Simulation summary

compound & space group & system & functional & remark & result \\
\hline
FeIn$_{2}$BiO$_{6}$ & R3, no. 146 & - & r2SCAN & not the ground state & net magnetic moment 0.50 μB/atom \\
Sr2AsCl & R-3m & - & HISS & - & elastic Debye temperature 230.5 K \\
Hf8V & I4/mmm & on the lattice of Ta8V & SG4 & - & density of states within about 0.2 eV of the Fermi level 1.375 states/eV per atom \\
H$_{3}$S$_{2}$ & P1, no. 1 & - & HSE06+D3(BJ) & - & formation energy -0.21 eV/atom \\